First-principles data

* ScGa2RhO6 (P-3m1), (10-12) surface: DFT (r2SCAN) surface formation energy 1.5 J m⁻²
* (3 3 1) C1b MgAgAs surface: DFT (r2SCAN) (remark: perhaps lowered by a distortion) surface formation energy 0.7 J m⁻²
* (1 0 -1) ScMnCo2Si2 surface (P21/m): DFT (r2SCAN) surface formation energy 1.7 J m⁻²
* GaCrO3 (R3c), (0001) surface: DFT (r2SCAN) (remark: may be polar) surface formation energy 1.6 J m⁻²
* OsBeGe (P3112), (10-10) surface: DFT (r2SCAN) (remark: may be polar) surface formation energy 2.1 J m⁻²
* (3-1-21) MgZnSiO4 surface (R3): DFT (r2SCAN) surface formation energy 1.4 J m⁻²
* (3 1 1) SrAcGaTiO6 surface (F-43m): DFT (r2SCAN) surface formation energy 1.6 J m⁻²
* (1 0 1) BAs3O6 surface (P21): DFT (r2SCAN) surface formation energy 0.4 J m⁻²